monoclinic Fe2Mn (C2/m) by HSE03 -> computed bandgap 0.00 eV
triclinic GaSe2 (P1) by SCAN -> computed bandgap 0.85 eV